Computed values

compound & space group & case & functional & result \\
\hline
cesium chromium selenide CsCrSe$_2$ & R3m, No. 160 & - & HSE & volume 26 Å³/atom \\
Ta3As & I-4 & (100) surface, 12.9 Å film & GGA-PBEsol & density of states within about 0.2 eV of the Fermi level 0.757 states/eV per atom \\